{"formula": "LaMg5Ag4", "sg": "P4/mmm", "xc": "DFT-r2SCAN", "shortest Mg–Ag bond length [angstrom]": 2.86, "shortest La–La distance [angstrom]": 3.32}
{"formula": "Ca2InBi5", "sg": "I4/mmm", "xc": "r2SCAN+rVV10", "shortest Bi–Bi distance [angstrom]": 3.43, "shortest Ca–Bi bond length [angstrom]": 3.43, "shortest In–Bi bond length [angstrom]": 3.43}
{"formula": "Ti3PtBe8", "sg": "R3m", "xc": "DFT-r2SCAN", "shortest Be–Be distance [angstrom]": 2.21, "shortest Pt–Be bond length [angstrom]": 2.60, "shortest Ti–Be bond length [angstrom]": 2.60}
{"formula": "Li6CrI8", "sg": "I4/mmm", "xc": "r2SCAN+U+rVV10", "shortest Cr–I bond length [angstrom]": 2.80, "shortest Li–I bond length [angstrom]": 2.95}
{"formula": "Cs2KIrO6", "sg": "Fm-3m", "xc": "DFT-r2SCAN", "shortest Ir–O bond length [angstrom]": 1.84, "shortest K–O bond length [angstrom]": 2.65, "shortest Cs–O bond length [angstrom]": 3.20}
{"formula": "Mg4IrPtSi2", "sg": "P-6m2", "xc": "DFT-r2SCAN", "shortest Ir–Si bond length [angstrom]": 2.44, "shortest Pt–Si bond length [angstrom]": 2.44, "shortest Mg–Mg distance [angstrom]": 2.78, "shortest Mg–Pt bond length [angstrom]": 2.84}
{"formula": "SrCuZrS3", "sg": "Cmcm", "xc": "DFT-r2SCAN", "shortest Cu–S bond length [angstrom]": 2.30, "shortest Zr–S bond length [angstrom]": 2.64, "shortest Sr–S bond length [angstrom]": 3.00}
{"formula": "Cs2WBrF6", "sg": "C2/m", "xc": "r2SCAN+U", "shortest W–F bond length [angstrom]": 1.89, "shortest Cs–F bond length [angstrom]": 3.18, "shortest Cs–Br bond length [angstrom]": 3.67}
{"formula": "Cu2SnP2", "sg": "P-3m1", "xc": "DFT-r2SCAN", "shortest Cu–P bond length [angstrom]": 2.30, "shortest Sn–P bond length [angstrom]": 2.78}
{"formula": "Pa4NpO10", "sg": "R-3m", "xc": "DFT-r2SCAN", "shortest Pa–O bond length [angstrom]": 2.20, "shortest Np–O bond length [angstrom]": 2.42}
{"formula": "Ni3RhCu", "sg": "P21/m", "xc": "DFT-r2SCAN", "shortest Ni–Cu bond length [angstrom]": 2.46, "shortest Ni–Ni distance [angstrom]": 2.46, "shortest Ni–Rh bond length [angstrom]": 2.51}
{"formula": "Ag2Ga3", "sg": "C2/c", "xc": "DFT-r2SCAN", "shortest Ag–Ga bond length [angstrom]": 2.61}